Simulation summary

At the PBEsol level, orthorhombic Co1 Fe1 Ni1 Pt1 in Pmmm (+2.4% biaxial strain in the (010) plane) shows an atomic volume of 12 Å³ per atom.

At the LDA level, tetragonal Cl2 Cu1 F2 Sc1 in P4mm shows a formation energy of -2.5 eV per atom.

According to PET-OMat-S (machine-learned potential), tetragonal Al1 Li2 P1 Te1 in P4/mmm has an arithmetic mean of the Voigt and Reuss shear moduli of 21.94 GPa, a Young's modulus (Voigt–Reuss–Hill average) of 56.07 GPa, a C11 of 93.76 GPa, a C12 of 70.04 GPa, a C13 of 7.86 GPa and a C33 of 57.99 GPa.

At the PBE level, tetragonal Cd1 Pb1 S2 in P4/mmm (at 6 GPa) shows a calculated band gap Eg of 0.0 eV.

According to MACE-MPA-0 (machine-learned potential), orthorhombic Cl3 Co1 Na1 in Cmcm has a bulk elastic modulus of 37 GPa.

According to PBE+D3(BJ), anti-CdCl2-type cesium monoxide in R3̄m has a hole effective mass (harmonic mean over directions) of 2.311 mₑ.

According to PW91, orthorhombic Cu1 S3 Ta1 in Pnma (+2.4% biaxial strain in the (001) plane, other dimensions held) has a me* of 1.14 mₑ.

At the HSE06 level, orthorhombic iron(III) antimonate (FeSbO₄) in Cmmm shows a maximum site-projected spin moment of 4.074 Bohr magnetons.